r²SCAN predicts that MAX-phase GaMo2C has an enthalpy of formation of -0.15 eV per atom.
r²SCAN+D3(BJ)-ATM gives hexagonal Sn3SrO4 [P-62c] an enthalpy of formation of -1.87 eV per atom.
HSE06 predicts that NaLi2MoF6 [R-3] has an enthalpy of formation of -2.83 eV per atom.
PET-OMAD-S (machine-learned potential) predicts that tetragonal BiRh2Ti2As [P-4m2] has an enthalpy of formation of -0.68 eV per atom.
PBEsol predicts that rhombohedral In4PbP4Se [R3m] has an enthalpy of formation of -0.16 eV per atom.
HSE06 gives Ru3Al2Sn [P-3m1] an enthalpy of formation of -0.66 eV per atom.
r²SCAN gives cubic GaCuAuMg [F-43m] an enthalpy of formation of -0.25 eV per atom.
HSE06+D3(BJ) gives trigonal PtHfSe3Te [P3m1] an enthalpy of formation of -0.97 eV per atom.
PET-OMat-S (machine-learned potential) gives RbMgAs [P4/nmm] an enthalpy of formation of -0.65 eV per atom.
r²SCAN gives monoclinic LiRbO6 [C2/m] an enthalpy of formation of -0.49 eV per atom.
vdW-DF2 predicts that orthorhombic GaCu4La [Cmmm] (remark: doubtful: it includes the strain energy of another functional's geometry) has an enthalpy of formation of -0.18 eV per atom.
AM05 gives rhombohedral Zn5Se2Te3 [R3m] an enthalpy of formation of -0.38 eV per atom.